First-principles data

Compound; Space group; System; Method; Result
Ga2AlAs3; P3m1; ε_biax = +1.2% in the (0001) plane; PET-OMat-S (machine-learned potential); atomic volume 24.2 Å³/atom
TiCu2; Fd-3m; -; DFT (PBEsol); incompressibility 149 GPa
Rh3NiAl4; P4/mmm; -; optB88-vdW; formation energy -0.95 eV atom⁻¹
WHfZrO6; P312; -; PBEsol+SOC; near-Fermi-level density of states (DOS, window half-width ≈ 0.2 eV) 0.743 states/eV per atom